Calculated properties

With DFT (r2SCAN), we obtain for rhombohedral GaO₃Sc in R3c, No. 161 a static k value of 17.0.

With r2SCAN+rVV10, we obtain for Ga2TeS2 in I41md a static k value of 8.6.

With DFT (r2SCAN), we obtain for tetragonal AlNaO₈Si₃ in P4̄, No. 81 a static k value of 4.6. Measurements on AlNaO8Si3 (albite, P-1) find a static permittivity of 5.63.

With DFT (r2SCAN), we obtain for LiAl(CN2)2 in C2/m a static k value of 9.4.

Calculations on GeRuTe in P21/c with DFT (r2SCAN) yield a static k value of 33.7.

Calculations on rhombohedral lead chloride iodide in R3̄m, No. 166 with r2SCAN+rVV10 yield a static k value of 18.6.

With DFT (r2SCAN), we obtain for orthorhombic K₂Lu₂O₆Sn in Cmcm, No. 63 a static k value of 10.3.

Calculations on triclinic Se₁₁Ta₂Tl₄ in P1̄, No. 2 with r2SCAN+rVV10 yield a static k value of 16.3.

Calculations on tetragonal sodium aluminate in I4̄2d, No. 122 with DFT (r2SCAN) yield a static k value of 6.6.

With r2SCAN+rVV10, we obtain for orthorhombic Br₂HgLi₂O in Cmc2₁, No. 36 a static k value of 7.6.

Calculations on monoclinic C₄CuN₃ in Cc, No. 9 with DFT (r2SCAN) yield a static k value of 3.1.

Calculations on orthorhombic Ca₃In₂N₄ in Pnnm, No. 58 with DFT (r2SCAN) yield a static k value of 39.3.

With r2SCAN+rVV10, we obtain for trigonal Cl₆Li₃Tl in P3̄1c, No. 163 a static k value of 13.8.

With DFT (r2SCAN), we obtain for tetragonal GeO₈PbZr₂ in I4̄2m, No. 121 a static k value of 23.2.

Calculations on Ba2YAsO6 in Fm-3m with DFT (r2SCAN) yield a static k value of 18.9.

With r2SCAN+rVV10, we obtain for rhombohedral thallium(I) oxide in R3̄m, No. 166 a static k value of 27.0.

With DFT (r2SCAN), we obtain for Na2Ni3S4 in Fmmm a static k value of 17.8.

With DFT (r2SCAN), we obtain for tetragonal B₂O₆S in I4̄2d, No. 122 a static k value of 7.5.

Calculations on rhombohedral potassium tin tribromide in R3c, No. 161 with r2SCAN+rVV10 yield a static k value of 19.5.

With DFT-PBEsol, we obtain for monoclinic uranyl metaborate in C2/c, No. 15 a static k value of 7.1.

Calculations on orthorhombic BaBiClO₂ in Cmcm, No. 63 with DFT (r2SCAN) yield a static k value of 12.2.

Calculations on monoclinic O₆PdV₂ in P2/m, No. 10 with DFT (r2SCAN) yield a static k value of 7.5.

Calculations on Na5Ge(PO4)3 in R32 with DFT (r2SCAN) yield a static k value of 11.9.

With DFT (r2SCAN), we obtain for tetragonal BaO₅SiSr₂ in I4/mcm, No. 140 a static k value of 15.0.